Computed values

Task: estimate the rev-vdW-DF2 result for a parallel bilayer of WS2 on MoS2 midway between AbA BcB and AbA CaC stacking (stacking read from the bottom up, capitals denote anions, lattice-matched by strain, electrostatically doped in a symmetric double-gate geometry, carrier temperature 300 K, ions clamped) (remark: not checked against measurements).
Answer: F_elec w.r.t. AbA BcB stacking at a 2D hole density of 3×10¹³ cm⁻² 16.40 meV per unit cell, F_elec w.r.t. AbA BcB stacking at a 2D hole density of 1×10¹³ cm⁻² 15.72 meV per unit cell, F_elec w.r.t. AbA BcB stacking at a 2D hole density of 0.3×10¹³ cm⁻² 15.42 meV per unit cell, electronic free energy relative to AbA BcB stacking with no carriers 15.28 meV per unit cell, electronic free energy vs. AbA BcB stacking at 0.3×10¹³ e⁻/cm² 15.34 meV per unit cell and electronic free energy vs. AbA BcB stacking at 1×10¹³ e⁻/cm² 15.48 meV per unit cell